| Formula | Space group | Method | Result |
|---|---|---|---|
| Au6Sn2Ge | C2/m | DFT (r2SCAN) | resistivity times mean free path along worst axis 16.6 ×10⁻¹⁶ Ω m² |
| triclinic C10H16Br2N2O2S | P-1 | r2SCAN+rVV10 | electron density of states mass 12 m_e; effective density of conduction states at 300 K 1.1e+21 per cm³; distance to the next conduction band 0.00 eV; hole mass 40 m_e; hole density of states mass 18 m_e; effective density of valence states at 300 K 1.9e+21 per cm³ |
| tetragonal Hf3Cu4Sn4 | I-42m | DFT (r2SCAN) | mean Bader basin volume (Hf) 15.6 Å³; mean Bader basin volume (Cu) 18.3 Å³; mean Bader basin volume (Sn) 27.1 Å³ |
| Sr2AgAs2 | C2/m | r2SCAN+rVV10 | interband ε2 (3 eV) 12; interband ε2 (5 eV) 7.8 |
| Ba2AcIrO6 | C2/m | DFT (r2SCAN) | electron effective mass 4.60 electron masses |
| triclinic Er(ClO4)3·H2O | P-1 | r2SCAN shifted to the HSE06 gap | refractive index at long wavelengths 1.62; electronic permittivity 2.61; refractive index at 589 nm 1.63; birefringence at long wavelengths 0.015; birefringence at 589 nm 0.015; Abbe number 70 |
| orthorhombic Sc6Mg5Ge | Cmmm | DFT (r2SCAN) | log moment slope with log volume 1.69; hydrostatic bulk modulus 56.1 GPa |
| cubic AgMg3S4 | Pm-3m | DFT (r2SCAN) | absorption of a small sphere in water (400 to 700 nm) 8.3 μm²/μm³; absorption of a small sphere in water (700 to 1350 nm) 27 μm²/μm³ |
| tetragonal La2Pd4SnP3 | P-4m2 | DFT (r2SCAN) | states at the Fermi level 0.40 per eV per atom |
| trigonal Hf2NbC3 | P-3m1 | DFT (r2SCAN) | electrons per atom (filled shells, Hf 5d) 2.8; electrons per atom (filled shells, Nb 4d) 3.8; electrons per atom (filled shells, C 2p) 3.3; band centre from the Fermi level (filled shells, C 2p) -3.61 eV |
| rhombohedral Sr4Ag2Ga | R-3m | DFT (r2SCAN) | unscreened plasma energy of free electrons 2.66 eV; lowest plasmon 7.25 eV; plasmonic quality −ε1/ε2 at 633 nm 1.2; sunlight absorbed by an opaque piece 37 %; daylight through a 10 nm film 53 %; width of hyperbolic range 0.00 eV |
| YRhO3 | Cmcm | DFT (r2SCAN) | bulk over shear modulus 2.19; longitudinal sound speed 6.96 km/s; transverse sound speed 3.71 km/s; mean sound speed 4.14 km/s; Debye temperature 552 K; minimum lattice thermal conductivity 1.6 W/(m K) |
| hexagonal Ti6Sb2S | P-62m | DFT (r2SCAN) | electrons per atom (filled shells, Ti 3d) 3.1; band centre from the Fermi level (filled shells, Ti 3d) -1.67 eV; electrons per atom (filled shells, Sb 5s) 1.5; band centre from the Fermi level (filled shells, Sb 5s) -10.63 eV; electrons per atom (filled shells, Sb 5p) 3.8; band centre from the Fermi level (filled shells, Sb 5p) -4.02 eV |
| 3R-CaGe2 | - | DFT (r2SCAN) | unscreened plasma energy of free electrons 1.87 eV; least unscreened plasma energy over polarisations 1.62 eV; lowest plasmon 0.60 eV; interband onset 0.99 eV; width of clear window above plasmon 0.40 eV; sunlight absorbed by an opaque piece 58 % |
| hexagonal MnPtAl | P63/mmc | DFT (r2SCAN) | states at Fermi level with spin-orbit coupling 0.32 per eV per atom; cohesive energy with spin-orbit coupling 4.80 eV/atom |
| orthorhombic Tl3PbI5 | P212121 | r2SCAN shifted to the HSE06 gap + SOC | calculated onset above band gap 0.00 eV; onset of direct absorption at 10 per μm 2.68 eV; direct absorption at 589 nm 0.00 per μm; efficiency of an ideal solar cell 0.5 μm thick by direct absorption 12.0 % |
| K3FeTa2O9 | P-3m1 | r2SCAN+U | magnetic moment 0.5 μB per atom |
| orthorhombic Ag5(SeO4)F2 | Amm2 | DFT (r2SCAN) | mean Bader basin volume (Ag) 19.9 Å³; mean Bader basin volume (Se) 9.0 Å³; mean Bader basin volume (O) 13.4 Å³; mean Bader basin volume (F) 12.9 Å³ |
| monoclinic Ba6SrPt | C2/m | DFT (r2SCAN) | formation energy -0.2 eV per atom |
| monoclinic Na5TlBr6 | C2/m | r2SCAN+rVV10 | mean Bader charge (Na) 0.88 e; mean Bader charge (Tl) 0.64 e; mean Bader charge (Br) -0.84 e |
| tetragonal Cs2BaNpF8 | I-4m2 | r2SCAN+U | field gradient Vzz (Ba) -0.42 ×10²¹ V/m²; field gradient's asymmetry (Ba) 0.00; quadrupole coupling size (Ba) 2.39 MHz; highest NQR line (Ba) 1.20 MHz; field gradient Vzz (F) 4.73 ×10²¹ V/m²; field gradient's asymmetry (F) 0.13 |
| LaRhSbO | P4/nmm | DFT (r2SCAN) | nearest neighbours (La–O) 2.41 Å; nearest neighbours (Rh–Sb) 2.59 Å |
| rhombohedral Fr4ZnAs2 | R-3m | r2SCAN+rVV10 shifted to the HSE06 gap | calculated onset above band gap 1.05 eV; onset of direct absorption at 10 per μm 2.30 eV; direct absorption at 589 nm 5.2 per μm; efficiency of an ideal solar cell 0.5 μm thick by direct absorption 9.3 % |
| rhombohedral V8W5 | R-3m | DFT (r2SCAN) | mean Bader charge (V) 0.40 e; mean Bader charge (W) -0.64 e |